DFT results

Crystal & Space group & System & Theory & Remark & Result \\
\hline
rutile GeO2 & P42/mnm & Rh on Ge's site & DFT-r2SCAN & - & shortest Rh–O separation, defect charge +1 1.93 Å; off-center displacement of Rh (charge state +1) 0.00 Å; shortest Rh–O separation, defect charge 0 1.94 Å; off-center displacement of Rh (charge state 0) 0.00 Å; shortest Rh–O separation, defect charge -1 1.98 Å; off-center displacement of Rh (charge state -1) 0.00 Å \\
Pb$_2$ZrTiO$_6$ & R3m, #160 & rhodium incorporated on the lead sublattice (Rh$_{\mathrm{Pb}}$), on the 3a site with 9 O neighbours at a mean 2.77 Å & DD-RSH-CAM & - & shortest Rh–O separation, defect charge +4 1.85 Å; off-center displacement of Rh (charge state +4) 1.54 Å; shortest Rh–O separation, defect charge +3 1.83 Å; off-center displacement of Rh (charge state +3) 1.92 Å; shortest Rh–O separation, defect charge +1 1.89 Å; off-center displacement of Rh (charge state +1) 0.83 Å \\
LiNbO3-type LiTaO$_3$ & - & rhodium incorporated on the lithium sublattice (Rh$_{\mathrm{Li}}$) & DD-RSH-CAM & - & shortest Rh–O separation, defect charge +5 1.90 Å; off-center displacement of Rh (charge state +5) 0.33 Å; shortest Rh–O separation, defect charge +3 1.94 Å; off-center displacement of Rh (charge state +3) 0.30 Å; shortest Rh–O separation, defect charge +2 2.00 Å; off-center displacement of Rh (charge state +2) 0.33 Å \\
tetragonal PbTiO3 & P4mm & Rh on Ti's site & DFT-HSE06 & - & shortest Rh–O separation, defect charge -2 2.05 Å; off-center displacement of Rh (charge state -2) 0.21 Å; shortest Rh–O separation, defect charge -3 2.05 Å; off-center displacement of Rh (charge state -3) 0.26 Å \\
cubic CeO$_2$ & - & rhodium incorporated on the cerium sublattice (Rh$_{\mathrm{Ce}}$) & DFT-r2SCAN & this charge state isn't settled & shortest Rh–O separation, defect charge +7 1.89 Å; off-center displacement of Rh (charge state +7) 0.58 Å; shortest Rh–O separation, defect charge +6 1.89 Å; off-center displacement of Rh (charge state +6) 0.51 Å \\